When an O atom (bonded to 1 In and 3 Zn; 2.91 Å from the defect) at interstitial H (charge -1; as H on metal; nearest metals Zn at 1.7 Å, Zn at 1.7 Å, Zn at 2.6 Å, Zn at 2.7 Å and Zn at 3.0 Å) in amorphous mixed oxide of indium, gallium and zinc in the atomic proportions 2:1:3 is calculated with HSE06 on r²SCAN geometries (remark: such values missed their lab check; a learned potential made the glass; usually not the lowest form at this charge; includes a lasting rearrangement of the glass), the ¹⁷O NMR quadrupolar coupling parameter C_Q is -3.74 MHz.
We ran HSE06 on r²SCAN geometries on an O atom (bonded to 1 In, 1 Ga and 1 Zn; 3.04 Å from the defect) at an O vacancy (charge 0; the missing O was bonded to 4 In; nearest metals In at 1.8 Å, In at 1.9 Å, In at 1.9 Å, In at 3.6 Å and In at 3.7 Å) in amorphous mixed oxide of indium, gallium and zinc in the atomic proportions 5:1:3 (remark: such values missed their lab check; a learned potential made the glass) and found that its ¹⁷O NMR quadrupolar coupling parameter C_Q is -5.10 MHz.
When an O atom (bonded to 1 Ga and 3 Zn at 1.79 to 2.38 Å) in non-crystalline Ga-Zn oxide of metal composition Ga:Zn = 5:1 (no defects, quench #6) is calculated with HSE06 on r²SCAN geometries (remark: such values missed their lab check; a learned potential made the glass), the ¹⁷O NMR quadrupolar coupling parameter C_Q is -3.88 MHz.
We ran HSE06 on r²SCAN geometries on an O atom (bonded to 1 In and 3 Zn; 3.35 Å from the defect) at an O vacancy (charge 0; the missing O was bonded to 1 In and 2 Zn; nearest metals Zn at 1.7 Å, In at 1.8 Å, Zn at 2.3 Å, Zn at 3.4 Å and Zn at 3.5 Å) in non-crystalline In-Zn oxide of metal composition In:Zn = 1:1 (remark: such values missed their lab check; a learned potential made the glass; the structure isn't a minimum in HSE06) and found that its ¹⁷O NMR quadrupolar coupling parameter C_Q is -1.73 MHz.